First-principles data

## AlCl2(H2O)-NH2 (solvent: water), initial state, bond at the dash not yet attacked
ωB97M-V/SMD//B3LYP-D4 results
WBI of the Al–N bond to the leaving group: 0.41
net atomic charge of the aluminum centre from intrinsic atomic orbitals: 1.27 e
leaving N atom charge (IAO): -0.83 e
highest occupied MO energy: -10.647 eV
E_LUMO (possibly a diffuse state): 0.465 eV

## indium zinc oxide (amorphous, 2 In per 1 Zn), O atom (bonded to 4 In at 2.10 to 2.27 Å), melt-quench model no. 6, without defects
HSE06 on r²SCAN geometries results
remark: such values missed their lab check; a learned potential made the glass
oxygen-17 quadrupolar coupling C_Q: -2.08 MHz

## excess Mg atom in non-crystalline NbN, geometry-optimized from the largest cavities, site average
PBEsol on r²SCAN geometries results
remark: the same calculation in r2SCAN missed its lab check; a learned potential made the glass; the glass settled further at some sites; single hops understate the barrier to diffusion
Em of the easiest single hop: 1.36 eV

## reaction Ru(C6H6)(chd)(g) + 8 H2(g) → Ru(s) + C6H6(g) + 6 CH4(g), chd: 1,3-cyclohexadiene
CCSD(T) with measured sublimation enthalpies results
reaction enthalpy at 298 K: -6.43 eV

## adsorbed Mo monomer on compressively strained Au(111) (1.5%, biaxial)
transition-state theory on PBEsol with r²SCAN+rVV10's prefactor results
remark: not checked against measurements; the adatom is metastable, as it's lower once it enters or rearranges the surface; only a scale, as the barrier is under 3 kT
hopping rate per path in the easiest direction at 25 °C: 1.3e+11 s⁻¹
hopping rate per path in the easiest direction at 100 °C: 2.2e+11 s⁻¹
hopping rate per path in the easiest direction at 250 °C: 3.9e+11 s⁻¹
hopping rate per path in the easiest direction at 400 °C: 5.4e+11 s⁻¹

## gallium zinc oxide (amorphous, 5 Ga per 1 Zn), Zn atom (bonded to 4 O; 3.67 Å from the defect) at interstitial H (charge -1; as H on metal; nearest metals Ga at 1.7 Å, Ga at 1.8 Å, Ga at 2.8 Å, Ga at 3.0 Å and Ga at 3.6 Å)
LAK on r²SCAN geometries results
remark: such values missed their lab check; a learned potential made the glass; usually not the lowest form at this charge; includes a lasting rearrangement of the glass
C_Q(⁶⁷Zn): -13.2 MHz

## silicon, substitutional In impurity complexed with Cr in an interstitial position, charge +1, spin 2, about Cs symmetry, nucleus: Si with 3 Si at 2.34 to 2.37 Å, 1 In at 2.58 Å and 1 Cr at 2.85 Å, 2.85 Å from the atom with the most spin
DD-PBE0 on HSE06 geometries results
remark: the isotropic part lacks core polarization
isotropic HFCC of ²⁹Si: -4.36 MHz
axial spin-dipolar term b of the ²⁹Si A-tensor (A∥ = a_iso + 2b): -2.06 MHz

## Ta4N5 in I4/m, Re on Ta's site, rich limits set by the pure elements or spontaneous vacancies, ignoring other compounds
PBEsol on r²SCAN geometries results
remark: not checked against measurements
defect formation energy of dissolved Re, Ta-rich chemical potentials, bulk Re reference: 3.41 eV
defect formation energy of dissolved Re, N-rich chemical potentials, bulk Re reference: 0.57 eV

## α-Al2O3 (0001) (hydroxylated, bridging OH: 15.3 nm⁻²), Cl atom (in Cl5Ga2; bonded to 2 Ga) of the adsorbed product of the step O-H* + Ga2Cl6 → O-Ga2Cl5* + HCl, at a coverage of 0.73/nm²
r²SCAN+rVV10 results
remark: the product may have lower forms
minimum bond distance r_min(Cl–Ga): 2.29 Å
max. Cl-Ga bond distance: 2.46 Å
perpendicular height above the outermost heavy atom of the adsorbate-free substrate: 2.7 Å

## gallium arsenide, vanadium interstitial migration, path: the lowest for long-range travel, charge +2
r2SCAN results
remark: this method missed its lab check
Em(ΔV/V0 = -1.5%, hydrostatic strain): 1.507 eV
Em(ΔV/V0 = +1.5%, hydrostatic strain): 1.366 eV
minimum hopping barrier among orientations at ε_biaxial = -2% in the (001) plane: 1.517 eV
minimum hopping barrier among orientations at ε_biaxial = +2% in the (001) plane: 1.307 eV
Em under [110] uniaxial stress at -1% strain (most favourable orientation): 1.438 eV
Em under [110] uniaxial stress at +1% strain (most favourable orientation): 1.392 eV

## amorphous In-Zn oxide (In:Zn = 1:3), O atom (bonded to 1 In and 3 Zn; 3.42 Å from the defect) at an O vacancy with one H 3.4 Å away (charge -1; as H on metal; the missing O was bonded to 4 Zn; the metals nearest to the vacant site are In at 1.8 Å, Zn at 1.9 Å, Zn at 1.9 Å, Zn at 2.7 Å and Zn at 3.1 Å)
r2SCAN results
remark: such values missed their lab check; a learned potential made the glass; it may ionize in a larger cell; metals trap two of the electrons, and in HSE06 such forms are almost never as stable as charge +1
oxygen-17 quadrupolar coupling C_Q: -1.97 MHz
asymmetry parameter of the nuclear quadrupole interaction: 0.23

## hydroxylated monoclinic ZrO2(-111), with 4.5 bridging OH per nm², O atom (bonded to C, and to Zr of the surface; one of 2 alike) of intact adsorbed CO2, coverage 0.75 per nm²
HSE06 ΔSCF on r²SCAN+rVV10 geometries results
remark: its lab check passed, but had no case like this; a bond of the surface opens
BE(O 1s) relative to E_vac of the surface prior to adsorption (single-line experimental calibration): 536.57 eV
O 1s core-level shift with respect to the substrate line: 1.94 eV